Computed values

Formula; Case; Theory; Remark; Adsorption energy penalty vs. the clean surface (positive = weaker binding) [eV]
AlH3(N(CH3)3) adsorbed on Mo(110) precovered with 5.3 Br per nm²; in-plane cell area 1.12 nm²; RPBE//rev-vdW-DF2; "the same calculation in rev-vdW-DF2 missed its lab check on clean surfaces; the layer rearranges into a higher form than its reference, and a lower one may exist; it may split as it lands; an adsorbed state may be short-lived"; 1.07
atomic O on acac-precovered Ru(0001) (2.5 acac/nm²); 1.59 nm² cell, acac: acetylacetonate; rev-vdW-DF2; "this method missed its lab check on clean surfaces; the clean surface's cell may differ in width"; 0.07